Compound & System & Method & Remark & Average bond length for the stretching mode [angstrom] & Cartesian IFC between the bonded atoms in the bond direction [eV/Å²] & Contrib. of named motion to band [%] \\
\hline
H-saturated Si(100)-2×1 (two H per dimer, one on each Si) & band of the symmetric Al-C stretch of CH3 bonded to Al (mixed with the rock of CH3 bonded to Al; one mode per cell) at the reacting site after the step Si-H* + AlMe3 → Si-AlMe2* + CH4, in-plane cell area of 1.2 nm² & r2SCAN+rVV10 & the product may have lower forms & 1.951 & 12.2 & 64 \\